Calculated properties

MnNi4 [I4/m] by r2SCAN -> theoretical density 8.66 g/cc, signed distance to the hull of all other phases (positive above) 54 meV per atom, cohesive energy E_c 4.48 eV atom⁻¹, D(E_F) 0.73 per eV per atom
ScInS3 [I41/amd] by an optimally tuned hybrid (PBE-based) -> tuned short-range Hartree–Fock exchange fraction 29.9 %, spatial spread of the Wannier orbital on which the hybrid functional is tuned 2.11 Å²
BaZnO2 [P3121] by r²SCAN, quasi-harmonic to first order -> direction-averaged linear expansion coefficient α_L(300 K) computed with the r2SCAN functional 9.8 10⁻⁶/K, mean α_L (r²SCAN, 300–1000 K) 10.9 10⁻⁶/K, average Grüneisen parameter at 300 K (r2SCAN) 1.25, r2SCAN thermal pressure coefficient at 300 K 2.66 MPa/K
Mg2ZrN2 [P-3m1] by r2SCAN -> electron-phonon resistivity at 300 K 16.7 μΩ cm
nickel sulphate [Cmcm], temperature: 300 by Boltzmann equation in the hybrid HSE06 -> HSE06-BTE average phonon linewidth normalized by frequency at 300 K 1.56 %, coherence fraction κ_C/κ_L at 300 K (HSE06, BTE) 3.07 %
TiW5 [Cmmm] by r²SCAN+D4 -> V/N 15.7 Å3/atom
Ga4BiSb3 [P-43m] by PBEsol -> ΔE_f -0.07 eV atom⁻¹
MnIrCl6 [Fm-3m] by r2SCAN -> theoretical density 3.45 g/cc, signed distance to the hull of all other phases (positive above) 274 meV per atom, cohesive energy E_c 3.03 eV atom⁻¹, D(E_F) 0.54 per eV per atom
Ga2SiTe [Pna21] by HSE06 -> V/N 26.0 Å3/atom
Hf9W4As [P63/mmc] by r2SCAN -> bulk modulus B_0 151 GPa
ordered ScSe0.25S0.75 [Cmmm] by r2SCAN -> r2SCAN resistivity of a square wire of width 8 nm at 300 K, including any spin-orbit correction 46.4 μΩ cm, τ_Drude (300 K, r2SCAN, SOC-corrected where applicable) 7.0 fs, phonon-limited resistivity at 77 K from the Ziman formula (r2SCAN, including any spin-orbit correction) 6.26 μΩ cm, Drude plasma energy at the r2SCAN level, with any correction for the spin-orbit interaction 4.03 eV, relative increase in electron-phonon resistivity with temperature at 300 K in r²SCAN (spin-orbit correction included, if any) 0.367 % per K, ratio of the largest to the smallest principal resistivity 1.78
Ga2GeO5 [Pnnm] by HSE06 -> total magnetic moment per atom 0.00 Bohr magnetons per atom